Simulation summary

compound	system	functional	distance between the closest pair of cobalt and carbon atoms [Å]	cobalt–nitrogen distance [Å]
gaseous CoCp(CO)(NMe3)⁻	doublet, in loosely held pieces, anion of: carbonyl(cyclopentadienyl)(trimethylamine)cobalt	ωB97X-D3(BJ)	1.687	4.397